Relaxed structures from a DFT study of interstitial O near the interface of ZrO2/SiO2 on Si(001)

They can include metastable forms and reference structures, such as a clean host or a free molecule. Learned potentials proposed many of the starting structures, and made any amorphous part.

A periodic cell (H4O131Si122Zr33), relaxed in r2SCAN:
290
Lattice="10.8885 0 0 0 10.8885 0 1.0815 -0.3679 38.1182" pbc="T T T"
O 2.863 2.768 0.189
O 8.316 8.141 0.231
Si 4.04 3.895 0.33
Si 9.457 9.3 0.311
Si 1.995 7.071 0.419
Si 4.095 9.41 0.443
Si 1.595 1.781 0.47
Si 7.187 7.009 0.526
Si 7.51 1.826 0.589
Si 9.183 3.609 0.637
Si 2.826 0.082 1.641
Si 0.24 8.178 1.582
Si 5.681 2.811 1.684
Si 8.481 0.055 1.75
Si 8.303 5.417 1.819
Si 3.031 5.496 1.764
Si 5.629 8.233 1.778
Si 0.1 2.805 1.901
Si 4.275 1.407 3.004
Si 9.78 6.822 3.028
Si 1.533 9.563 3.03
Si 1.563 4.193 3.113
Si 7.034 9.607 3.081
Si 9.784 1.326 3.23
Si 6.932 4.134 3.189
Si 4.346 6.838 3.165
Si 5.631 0.06 4.417
Si 2.933 2.767 4.407
Si 2.915 8.223 4.419
Si 8.405 8.197 4.401
Si 0.261 -0.021 4.524
Si 8.352 2.739 4.473
Si 0.214 5.525 4.476
Si 5.65 5.496 4.565
Si 1.612 1.4 5.82
Si 6.985 1.395 5.813
Si 4.257 4.109 5.832
Si 9.738 4.121 5.808
Si 1.573 6.879 5.814
Si 7.063 6.864 5.837
Si 9.741 9.528 5.826
Si 4.289 9.572 5.796
Si 8.37 0.029 7.142
Si 2.956 0.046 7.192
Si 0.22 2.757 7.162
Si 5.641 2.759 7.17
Si 2.918 5.504 7.162
Si 8.399 5.478 7.196
Si 0.213 8.191 7.195
Si 5.667 8.219 7.168
Si 9.724 1.39 8.509
Si 1.571 4.145 8.516
Si 7.004 4.111 8.529
Si 4.302 6.837 8.526
Si 1.578 9.556 8.534
Si 7.039 9.575 8.529
Si 4.323 1.403 8.555
Si 9.754 6.836 8.567
Si 5.707 0.046 9.897
Si 11.063 0.005 9.862
Si 8.351 2.736 9.885
Si 2.964 2.814 9.859
Si 5.659 5.474 9.897
Si 11.111 5.471 9.911
Si 2.961 8.207 9.894
Si 8.378 8.207 9.904
Si 1.573 1.411 11.095
Si 9.692 4.12 11.22
Si 4.377 9.555 11.234
Si 7.035 1.379 11.32
Si 4.326 4.126 11.3
Si 1.595 6.844 11.253
Si 7.006 6.847 11.254
Si 9.711 9.561 11.3
Si 2.994 0.125 12.414
Si 11.059 2.681 12.447
Si 2.976 5.53 12.635
Si 8.366 5.507 12.61
Si 11.116 8.198 12.612
Si 8.333 -0.02 12.735
Si 5.686 2.751 12.687
Si 5.704 8.196 12.68
Si 1.524 4.061 13.724
Si 1.698 9.636 13.736
Si 9.794 1.35 13.949
Si 4.289 1.337 13.97
Si 7.039 4.148 14.034
Si 9.75 6.855 14
Si 4.283 6.905 14.086
Si 7.018 9.502 14.216
Si 2.615 2.542 15.081
Si 10.953 5.2 15.112
Si 0.576 0.199 15.154
Si 8.735 2.997 15.208
Si 3.294 8.765 15.203
Si 5.092 10.413 15.277
Si 5.889 5.753 15.361
O 1.574 1.404 15.645
Si 8.256 7.873 15.554
O 9.854 4.103 15.712
O 7.071 6.784 15.813
H 0.858 5.809 16.202
O 3.027 3.429 16.384
O 8.13 2.239 16.522
O 11.177 10.2 16.51
O 2.464 8.579 16.634
H 5.343 -0.051 16.684
O 5.224 5.318 16.78
O 8.882 8.099 17.072
Si 1.278 9.322 17.472
Si 2.59 3.427 17.94
Si 7.893 2.678 18.06
O 6.459 3.434 18.112
O 1.076 4.018 18.121
O 10.033 5.923 18.059
Si 5.345 4.605 18.213
O 11.248 8.239 18.233
Si 9.809 7.511 18.285
O 2.669 1.907 18.449
O 9.239 3.479 18.506
O 1.987 10.262 18.566
O 3.827 4.207 18.664
Si 10.502 4.499 18.689
O 7.696 1.383 18.972
Si 2.094 0.749 19.389
O 5.944 5.561 19.382
O 9.153 7.747 19.775
O 0.61 1.252 19.854
O 6.842 9.972 19.903
Si 7.689 0.423 20.257
O 10.686 4.685 20.276
O 9.264 0.113 20.586
O 3.037 0.533 20.676
Si 6.307 5.117 20.907
O 4.103 8.077 20.992
Si 10.546 0.936 21.103
O 7.752 4.442 21.146
Zr 5.97 8.699 21.14
O 5.187 4.046 21.438
Si 9.223 7.919 21.396
O 3.121 5.681 21.489
O 7.104 1.107 21.599
O 6.259 6.533 21.701
Zr 9.642 4.323 21.852
O 10.094 2.27 21.96
Si 3.159 7.227 21.993
O 1.69 7.834 22.037
O 10.271 8.925 21.991
O 2.712 3.1 22.087
Si 3.747 4.329 22.088
O 7.8 8.388 22.079
O 9.382 6.475 22.189
O 11.428 0.249 22.3
O 5.423 10.012 22.545
Zr 3.005 0.987 22.59
O 11.233 4.673 23.147
Zr 0.883 9.196 23.227
Zr 6.587 0.806 23.492
Zr 7.554 6.589 23.467
O 2.822 10.018 23.47
O 4.689 1.671 23.631
O 3.741 7.263 23.559
O 3.756 4.562 23.752
O 1.654 1.724 23.901
O 6.361 4.94 23.897
O 8.413 1.973 24.044
O 8.816 4.831 24.028
Zr 10.448 1.469 24.09
Zr 1.825 3.743 24.176
Zr 4.647 9.193 24.326
O 6.012 7.55 24.411
Zr 10.483 6.027 24.607
O 11.586 7.822 24.724
O 8.9 7.483 24.8
O 6.646 10.112 24.754
Zr 4.856 5.885 24.948
O 10.646 10.553 24.906
Zr 7.479 3.606 25.138
O 1.429 5.437 25.34
O 10.985 2.957 25.37
O 6.511 1.702 25.511
O 4.387 -0.022 25.603
Zr 4.49 2.192 25.836
O 3.478 8.526 25.94
O 2.703 3.062 25.957
O 5.53 4.019 26.083
O 7.434 5.803 26.11
Zr 1.97 7.176 26.286
O 3.654 5.97 26.601
O 10.109 6.036 26.615
Zr 6.579 -0.117 26.742
O 6.351 6.578 26.739
Zr 8.559 7.481 26.818
O 8.411 9.641 26.85
Zr 10.418 10.232 26.988
O 1.795 0.709 27.073
O 7.97 3.535 27.075
O 1.334 9.091 27.149
O 10.045 1.305 27.214
Zr 3.222 10.201 27.18
Zr 1.049 2.571 27.278
O 4.737 1.22 27.611
O 5.474 9.386 27.677
O 10.104 8.019 28.042
Zr 6.633 4.859 28.051
O 7.292 1.061 28.299
O 10.444 3.844 28.306
O 1.72 6.671 28.271
O 2.322 3.677 28.46
Zr 8.942 2.372 28.559
O 8.258 6.101 28.586
O 4.986 3.85 28.742
Zr 3.467 5.403 28.666
Zr 10.211 5.806 28.832
O 5.176 6.53 29.028
O 10.654 10.306 29.102
Zr 0.919 8.54 29.227
O 2.969 9.512 29.154
Zr 5.642 1.851 29.418
Zr 5.568 8.479 29.535
O 0.874 1.857 29.575
O 7.363 3.424 29.578
O 5.412 -0.194 30.084
O 3.698 1.575 30.108
O 11.026 7.023 30.315
Zr 2.31 2.993 30.411
O 7.304 8.35 30.396
O 9.236 1.81 30.495
O 2.787 5.146 30.52
Zr 10.883 0.49 30.837
Zr 3.574 10.478 30.836
O 9.624 4.632 30.912
O 1.028 9.423 31.126
O 4.457 8.593 31.202
O 5.87 2.558 31.478
Zr 7.95 3.271 31.601
O 1.934 0.941 31.878
O 1.072 3.711 31.959
Si 7.668 8.492 31.975
O 3.548 3.476 32.245
Si 10.591 4.542 32.191
O 7.1 4.986 32.254
O 9.146 7.965 32.252
Zr 11.133 7.943 32.367
O 7.43 10.021 32.441
O 9.876 0.079 32.545
O 2.423 7.28 32.482
Si 4.845 2.672 32.731
Zr 2.535 5.245 32.674
O 11.21 5.888 32.826
O 7.838 1.751 32.864
O 6.54 7.636 32.858
O 3.185 9.921 33.001
Si 8.379 0.262 33.135
O 4.235 1.204 33.124
O 4.752 6.007 33.179
Zr 4.073 8.024 33.233
Si 2.726 0.562 33.271
O 9.749 3.66 33.303
Si 6.405 6.01 33.258
O 5.437 3.377 34.08
O 11.16 8.768 34.171
O 1.892 0.852 34.582
O 2.408 5.252 34.638
O 7.181 5.916 34.691
O 8.182 0.071 34.754
Si 9.958 3.486 34.958
O 3.391 7.653 35.083
O 11.49 2.961 35.316
O 8.785 2.518 35.466
O 9.592 4.948 35.529
O 9.235 7.512 35.459
O 3.469 2.615 35.564
Si 5.101 2.857 35.601
Si 10.728 8.18 35.602
Si 1.936 2.04 35.693
Si 8.454 6.111 35.688
Si 2.408 6.487 35.682
Si 7.784 1.267 35.769
O 6.175 1.619 35.751
O 11.79 7.016 35.964
O 5.437 3.858 36.847
O 10.792 9.267 36.835
O 2.831 5.901 37.139
O 1.847 1.339 37.151
O 7.818 6.056 37.182
O 8.143 0.803 37.267
H 5.824 9.606 37.346
H 10.761 3.67 37.434
O 4.098 7.9 38.093

A periodic cell (H4O131Si122Zr33, charge -1, net moment 1 μB), relaxed in r2SCAN:
290
Lattice="10.8885 0 0 0 10.8885 0 1.0815 -0.3679 38.1182" pbc="T T T"
O 3.045 8.211 0.009
O 2.897 2.729 0.248
Si 4.088 3.842 0.29
O 8.34 8.095 0.289
Si 9.487 9.243 0.254
Si 1.63 1.726 0.435
Si 2.016 7.006 0.388
Si 4.125 9.357 0.433
Si 7.555 1.761 0.512
Si 7.212 6.951 0.51
Si 9.22 3.561 0.613
Si 2.855 0.03 1.639
Si 0.265 8.125 1.573
Si 8.511 0.003 1.724
Si 5.725 2.742 1.657
Si 3.062 5.438 1.752
Si 8.33 5.355 1.817
Si 5.655 8.179 1.781
Si 0.124 2.742 1.887
Si 4.306 1.357 2.987
Si 9.803 6.771 3.013
Si 1.55 9.511 3.02
Si 1.59 4.135 3.091
Si 7.063 9.559 3.063
Si 9.8 1.273 3.216
Si 6.953 4.07 3.175
Si 4.36 6.787 3.156
Si 5.655 0.008 4.414
Si 2.957 2.712 4.405
Si 8.424 8.144 4.398
Si 2.929 8.171 4.424
Si 8.371 2.684 4.478
Si 0.234 5.466 4.468
Si 0.273 10.812 4.522
Si 5.664 5.437 4.557
Si 1.624 1.349 5.813
Si 7 1.341 5.817
Si 4.27 4.059 5.832
Si 9.755 4.07 5.807
Si 1.583 6.822 5.813
Si 7.073 6.81 5.828
Si 4.306 9.525 5.792
Si 9.752 9.474 5.826
Si 2.966 -0.004 7.197
Si 8.378 -0.028 7.156
Si 0.232 2.703 7.171
Si 5.652 2.708 7.181
Si 2.924 5.447 7.175
Si 8.408 5.427 7.2
Si 0.219 8.135 7.205
Si 5.677 8.165 7.174
Si 9.731 1.338 8.516
Si 1.575 4.09 8.533
Si 7.015 4.061 8.538
Si 4.307 6.787 8.53
Si 1.582 9.508 8.537
Si 7.038 9.522 8.543
Si 4.323 1.36 8.563
Si 9.755 6.783 8.576
Si 5.701 0.004 9.914
Si 11.068 -0.043 9.88
Si 8.361 2.683 9.904
Si 2.962 2.759 9.892
Si 5.659 5.422 9.909
Si 11.105 5.414 9.934
Si 2.958 8.157 9.903
Si 8.377 8.151 9.925
Si 1.566 1.358 11.132
Si 4.357 9.518 11.24
Si 7.031 1.338 11.335
Si 4.327 4.082 11.322
Si 9.695 4.057 11.255
Si 1.591 6.795 11.261
Si 6.999 6.79 11.27
Si 9.713 9.513 11.314
Si 2.969 0.062 12.47
Si 11.068 2.628 12.515
Si 8.341 5.432 12.641
Si 11.109 8.139 12.633
Si 8.331 -0.064 12.748
Si 5.685 2.709 12.722
Si 2.971 5.493 12.657
Si 5.685 8.163 12.673
Si 1.541 4.028 13.777
Si 1.667 9.569 13.797
Si 4.282 1.295 13.996
Si 9.774 1.29 13.997
Si 9.728 6.79 13.993
Si 7.014 4.101 14.102
Si 4.26 6.908 14.084
Si 6.997 9.456 14.198
Si 10.949 5.17 15.147
Si 0.549 0.133 15.235
Si 2.622 2.498 15.152
Si 8.723 2.936 15.284
Si 3.282 8.751 15.285
Si 5.102 10.382 15.301
Si 5.831 5.752 15.387
Si 8.233 7.833 15.527
O 1.552 1.357 15.597
O 9.861 4.05 15.698
O 7.05 6.748 15.826
H 0.876 5.807 16.199
O 3.007 3.242 16.523
O 8.164 2.178 16.601
O 11.243 10.227 16.639
H 5.396 -0.08 16.696
O 5.008 5.41 16.737
O 2.504 8.616 16.732
O 8.922 8.167 16.963
Si 1.329 9.345 17.636
O 6.429 3.604 17.832
O 9.978 5.956 17.894
Si 7.804 2.772 18.091
Si 2.493 3.353 18.076
O 0.995 4.018 18.086
Si 5.237 4.653 18.163
Si 9.778 7.534 18.23
O 11.244 8.226 18.259
O 9.163 3.561 18.513
O 2.465 1.905 18.741
O 3.767 4.178 18.683
Si 10.441 4.585 18.678
O 2.071 10.232 18.745
O 7.34 1.607 19.063
O 5.861 5.611 19.286
O 8.994 7.778 19.626
Si 2.053 0.672 19.721
O 6.475 10.168 19.991
O 11.424 0.898 20.179
O 10.682 4.968 20.196
Si 7.419 0.58 20.319
O 8.989 0.183 20.408
Si 6.293 5.284 20.83
O 3.022 0.566 20.985
O 7.751 4.672 21.068
Si 10.174 0.967 21.196
Si 9.205 8.086 21.232
O 5.213 4.224 21.445
Zr 5.88 8.897 21.386
O 9.826 2.517 21.484
O 6.26 6.762 21.49
O 10.406 9.055 21.501
O 7.031 1.229 21.728
O 3.172 5.781 21.718
Zr 9.667 4.446 21.81
O 4.02 8.28 21.874
O 7.831 8.661 21.992
O 9.344 6.689 22.097
O 2.842 3.148 22.259
Si 3.848 4.41 22.27
O 1.439 7.688 22.266
Si 2.924 7.214 22.427
O 10.507 0.367 22.672
O 5.248 10.387 22.659
Zr 3.198 1.082 22.953
O 11.243 4.708 23.136
Zr 11.476 9.305 23.211
Zr 7.555 6.699 23.306
O 2.475 10.001 23.371
Zr 6.552 0.884 23.657
O 4.949 2.063 23.689
O 1.477 1.76 23.803
O 6.425 5.102 23.829
O 3.813 4.662 23.904
O 8.817 4.89 23.878
O 5.834 7.684 24.039
O 8.469 2.023 24.08
O 3.3 7.248 24.085
Zr 1.817 3.79 24.225
Zr 4.361 9.239 24.214
Zr 10.408 1.426 24.551
Zr 10.411 6.038 24.671
O 11.414 7.856 24.729
O 8.674 7.457 24.788
Zr 7.505 3.66 25.013
O 6.187 10.143 24.957
O 10.725 10.39 24.995
O 3.71 0.419 25.118
Zr 5 5.996 25.05
O 1.39 5.506 25.367
O 11.038 3.165 25.469
O 6.597 1.684 25.656
O 5.62 4.102 25.93
O 2.76 3.039 25.979
Zr 2.075 7.304 26.039
Zr 4.638 2.287 26.084
O 3.688 8.795 26.085
O 6.676 6.258 26.395
O 9.799 5.987 26.549
O 8.483 9.684 26.541
O 3.717 6.107 26.647
Zr 8.267 7.549 26.839
O 1.383 0.818 26.867
O 9.814 1.309 26.906
O 8.047 3.698 26.913
Zr 6.675 10.532 26.889
O 1.359 9.069 27.042
Zr 10.4 10.146 27.025
Zr 2.957 10.517 26.956
Zr 1.094 2.774 27.329
O 4.758 0.665 27.457
O 6.408 8.697 27.715
Zr 6.536 4.814 27.921
O 1.37 6.562 27.944
O 9.999 8.09 27.943
O 5.147 3.137 28.128
O 7.364 0.953 28.315
O 10.432 3.89 28.27
Zr 8.914 2.399 28.371
O 2.425 3.854 28.47
O 8.169 6.085 28.532
Zr 3.236 5.829 28.696
Zr 10.163 5.919 28.657
O 5.299 6.105 28.999
O 2.554 10.288 28.993
Zr 1.165 8.489 29.104
O 10.688 10.3 29.075
O 3.257 7.837 29.172
Zr 5.7 1.656 29.374
O 1.012 1.942 29.461
O 7.353 3.388 29.483
Zr 5.507 8.178 29.491
O 5.314 10.409 29.729
O 3.822 1.556 30.157
O 11.081 7.057 30.223
O 9.345 1.842 30.32
Zr 2.452 3.035 30.361
O 7.177 8.09 30.508
O 2.894 5.16 30.568
Zr 10.99 0.527 30.686
Zr 3.508 10.366 30.684
O 9.637 4.602 30.961
O 1.223 9.374 31.053
O 4.57 8.642 31.324
O 5.947 2.463 31.429
Zr 8.013 3.273 31.454
O 2.005 0.921 31.817
O 1.154 3.695 31.899
Si 7.682 8.415 31.997
O 3.641 3.459 32.239
Si 10.674 4.516 32.173
O 7.121 4.938 32.249
O 9.192 7.942 32.224
Zr 11.19 7.934 32.221
O 9.97 0.021 32.388
O 7.495 9.993 32.361
O 2.48 7.266 32.504
Si 4.921 2.611 32.676
Zr 2.615 5.244 32.651
O 7.998 1.745 32.754
O 11.294 5.881 32.768
Si 8.488 0.233 32.996
O 6.626 7.609 33.017
O 4.296 1.178 33.149
O 3.17 9.886 33.076
Si 2.779 0.541 33.209
O 4.794 5.984 33.191
Zr 4.123 8.052 33.222
Si 6.441 5.96 33.267
O 9.907 3.651 33.353
O 5.524 3.315 34.044
O 11.182 8.695 34.116
O 1.925 0.9 34.511
O 8.304 0.059 34.644
O 2.442 5.191 34.648
O 7.224 5.78 34.712
Si 10.061 3.471 34.969
O 3.443 7.614 35.142
O 11.577 2.966 35.413
O 8.895 2.48 35.484
Si 5.194 2.792 35.544
O 9.257 7.452 35.48
Si 10.764 8.109 35.528
O 3.567 2.556 35.608
O 9.654 4.9 35.613
Si 2.448 6.447 35.649
Si 7.894 1.219 35.68
O 6.284 1.571 35.73
Si 2.018 2.018 35.659
Si 8.492 6.04 35.676
O 11.826 6.974 35.982
O 5.512 3.779 36.835
O 10.802 9.203 36.8
O 1.922 1.272 37.122
O 2.841 5.835 37.14
O 8.225 0.72 37.203
O 7.838 6.009 37.189
H 5.853 9.556 37.342
H 10.844 3.667 37.45

A periodic cell (H4O131Si122Zr33, charge -2), relaxed in HSE06:
290
Lattice="10.8885 0 0 0 10.8885 0 1.0815 -0.3679 38.1182" pbc="T T T"
O 3.047 8.212 0.024
O 2.904 2.697 0.257
Si 4.091 3.811 0.319
O 8.344 8.071 0.285
Si 9.491 9.219 0.265
Si 2.022 7.003 0.399
Si 1.647 1.688 0.469
Si 7.208 6.942 0.529
Si 4.13 9.345 0.473
Si 7.546 1.731 0.55
Si 9.203 3.525 0.665
Si 0.266 8.106 1.569
Si 2.859 0.009 1.672
Si 5.721 2.72 1.674
Si 3.06 5.42 1.742
Si 8.516 10.859 1.728
Si 8.317 5.341 1.83
Si 5.658 8.158 1.8
Si 0.131 2.711 1.898
Si 4.309 1.339 3.015
Si 9.803 6.754 3.022
Si 1.546 9.486 3.036
Si 1.591 4.119 3.099
Si 7.066 9.541 3.082
Si 9.802 1.245 3.225
Si 6.948 4.052 3.191
Si 4.357 6.76 3.166
Si 5.658 -0.012 4.422
Si 2.955 2.7 4.408
Si 2.929 8.147 4.423
Si 8.427 8.125 4.401
Si 8.373 2.662 4.473
Si 0.235 5.449 4.465
Si 0.273 10.79 4.53
Si 5.661 5.418 4.565
Si 1.625 1.333 5.817
Si 7.001 1.326 5.822
Si 4.267 4.042 5.842
Si 9.755 4.052 5.805
Si 1.582 6.805 5.817
Si 7.074 6.794 5.832
Si 4.305 9.504 5.796
Si 9.751 9.456 5.835
Si 2.968 -0.02 7.191
Si 8.378 -0.042 7.153
Si 0.232 2.689 7.164
Si 5.653 2.692 7.177
Si 2.922 5.433 7.172
Si 8.41 5.41 7.193
Si 0.221 8.118 7.202
Si 5.678 8.15 7.169
Si 9.731 1.325 8.513
Si 7.016 4.047 8.534
Si 1.573 4.076 8.53
Si 4.306 6.774 8.528
Si 1.583 9.494 8.533
Si 7.038 9.509 8.54
Si 4.324 1.345 8.561
Si 9.756 6.767 8.575
Si 11.07 -0.056 9.867
Si 5.702 -0.009 9.905
Si 2.963 2.748 9.88
Si 8.362 2.672 9.892
Si 5.659 5.41 9.894
Si 11.106 5.401 9.925
Si 2.96 8.147 9.893
Si 8.378 8.139 9.913
Si 1.565 1.347 11.121
Si 9.695 4.046 11.247
Si 4.356 9.509 11.236
Si 7.032 1.328 11.325
Si 4.327 4.074 11.311
Si 1.592 6.785 11.253
Si 6.996 6.78 11.257
Si 9.716 9.502 11.302
Si 2.969 0.055 12.451
Si 11.068 2.617 12.495
Si 8.34 5.426 12.617
Si 2.976 5.487 12.642
Si 11.111 8.132 12.614
Si 8.334 -0.074 12.729
Si 5.684 2.701 12.701
Si 5.685 8.151 12.657
Si 1.545 4.018 13.757
Si 1.667 9.564 13.785
Si 4.28 1.291 13.977
Si 9.772 1.283 13.984
Si 9.724 6.785 13.973
Si 7.013 4.097 14.081
Si 4.264 6.901 14.08
Si 7.003 9.443 14.177
Si 2.623 2.49 15.13
Si 10.94 5.156 15.107
Si 0.55 0.131 15.207
Si 8.717 2.933 15.252
Si 3.288 8.754 15.261
Si 5.106 10.372 15.262
Si 5.842 5.747 15.366
Si 8.236 7.826 15.51
O 1.552 1.353 15.571
O 9.851 4.046 15.672
O 7.056 6.743 15.814
H 0.852 5.784 16.176
O 2.993 3.223 16.516
O 8.164 2.188 16.586
O 11.251 10.244 16.628
H 5.396 -0.096 16.66
O 5.04 5.393 16.73
O 2.526 8.653 16.728
O 8.923 8.152 16.958
Si 1.339 9.369 17.617
O 6.429 3.58 17.863
O 10.002 5.966 17.916
Si 7.816 2.765 18.075
Si 2.494 3.353 18.063
O 1.002 4.024 18.102
Si 5.245 4.643 18.154
Si 9.796 7.546 18.219
O 11.256 8.245 18.238
O 9.162 3.57 18.506
O 3.771 4.176 18.664
Si 10.445 4.584 18.678
O 2.462 1.919 18.761
O 2.054 10.249 18.756
O 7.384 1.592 19.056
O 5.86 5.592 19.294
O 9.036 7.792 19.634
Si 2.035 0.688 19.728
O 6.476 10.178 20.007
O 11.404 0.917 20.184
O 10.66 4.94 20.207
Si 7.421 0.59 20.328
O 8.982 0.182 20.46
Si 6.267 5.286 20.843
O 2.981 0.595 21.013
O 7.725 4.699 21.13
Si 10.172 0.983 21.216
Si 9.211 8.08 21.242
Zr 5.881 8.899 21.38
O 9.808 2.525 21.511
O 5.18 4.241 21.464
O 6.224 6.767 21.496
O 10.382 9.063 21.569
O 7.012 1.25 21.727
O 3.152 5.808 21.742
Zr 9.652 4.448 21.817
O 4.027 8.301 21.883
O 7.817 8.626 21.978
O 9.349 6.686 22.113
O 2.809 3.183 22.299
Si 3.823 4.435 22.294
O 1.449 7.737 22.277
Si 2.926 7.248 22.438
O 10.53 0.392 22.689
O 5.288 10.364 22.667
Zr 3.161 1.11 22.974
O 11.208 4.704 23.157
Zr 11.487 9.339 23.229
Zr 7.537 6.692 23.29
O 2.491 10.024 23.389
Zr 6.524 0.909 23.645
O 4.916 2.055 23.656
O 1.463 1.79 23.825
O 6.412 5.116 23.849
O 3.798 4.689 23.924
O 8.798 4.906 23.886
O 8.461 2.036 24.102
O 3.302 7.278 24.092
O 5.83 7.687 24.054
Zr 4.371 9.257 24.217
Zr 1.801 3.813 24.252
Zr 10.4 1.45 24.564
Zr 10.398 6.079 24.631
O 11.401 7.892 24.725
O 8.646 7.46 24.769
Zr 7.489 3.677 25.015
O 6.172 10.18 24.971
O 10.728 10.426 25.009
O 3.701 0.451 25.139
Zr 4.996 6.014 25.061
O 1.366 5.549 25.337
O 11.048 3.162 25.494
O 6.561 1.731 25.623
O 5.612 4.129 25.943
O 2.753 3.061 25.988
Zr 2.069 7.329 26.028
Zr 4.63 2.314 26.107
O 3.669 8.823 26.071
O 6.659 6.284 26.407
O 9.796 6.02 26.509
O 8.475 9.693 26.548
O 3.697 6.137 26.634
Zr 8.26 7.56 26.815
O 1.399 0.833 26.903
O 9.819 1.313 26.926
O 8.031 3.718 26.904
Zr 6.674 10.547 26.89
O 1.361 9.087 27.045
Zr 10.398 10.15 27.029
Zr 2.96 10.534 26.958
Zr 1.09 2.777 27.347
O 4.759 0.685 27.456
O 6.387 8.738 27.722
Zr 6.54 4.836 27.916
O 1.37 6.578 27.915
O 9.996 8.104 27.905
O 5.151 3.153 28.124
O 7.344 0.989 28.288
O 10.421 3.91 28.262
Zr 8.903 2.42 28.362
O 2.409 3.868 28.47
O 8.186 6.103 28.497
Zr 10.184 5.957 28.584
Zr 3.234 5.839 28.683
O 5.294 6.124 28.98
O 2.592 10.267 29
Zr 1.18 8.499 29.102
O 10.712 10.298 29.059
O 3.249 7.818 29.154
Zr 5.691 1.669 29.368
O 1.013 1.961 29.475
O 7.349 3.404 29.477
Zr 5.489 8.199 29.489
O 5.317 10.449 29.744
O 3.814 1.586 30.14
O 11.079 7.059 30.178
O 9.335 1.822 30.27
Zr 2.452 3.06 30.36
O 2.895 5.167 30.548
O 7.152 8.124 30.497
Zr 10.983 0.532 30.665
Zr 3.52 10.408 30.692
O 9.629 4.535 31.05
O 1.2 9.366 31.04
O 4.55 8.669 31.299
O 5.945 2.448 31.427
Zr 7.996 3.281 31.443
O 1.994 0.914 31.806
O 1.186 3.701 31.91
Si 7.691 8.434 31.977
O 3.665 3.489 32.211
Si 10.695 4.486 32.23
Zr 11.187 7.922 32.206
O 9.203 7.959 32.16
O 7.107 4.927 32.253
O 9.982 0.046 32.364
O 7.52 10.006 32.361
O 2.489 7.269 32.483
Zr 2.628 5.254 32.641
O 8.033 1.765 32.728
Si 4.918 2.617 32.674
O 11.314 5.882 32.743
Si 8.509 0.254 32.992
O 6.655 7.615 32.998
O 4.27 1.187 33.117
O 3.171 9.897 33.056
Si 2.76 0.546 33.206
O 4.811 6.018 33.178
Zr 4.108 8.059 33.206
Si 6.457 5.973 33.267
O 10 3.638 33.443
O 5.509 3.296 34.052
O 11.154 8.672 34.091
O 1.917 0.906 34.508
O 8.329 0.082 34.633
O 2.475 5.216 34.621
O 7.243 5.786 34.704
Si 10.104 3.462 35.053
O 3.454 7.634 35.106
O 8.934 2.461 35.522
O 11.618 2.956 35.499
O 9.267 7.431 35.471
Si 10.766 8.1 35.523
O 3.586 2.512 35.616
Si 5.207 2.769 35.562
Si 2.472 6.462 35.638
Si 7.922 1.211 35.705
O 6.313 1.562 35.713
Si 2.041 1.979 35.702
O 9.649 4.887 35.67
Si 8.491 6.034 35.702
O 11.846 6.974 35.94
O 10.804 9.173 36.8
O 5.517 3.741 36.854
O 1.964 1.201 37.138
O 2.863 5.865 37.122
O 8.227 0.707 37.222
O 7.819 6.025 37.196
H 5.862 9.552 37.387
H 10.808 3.621 37.493
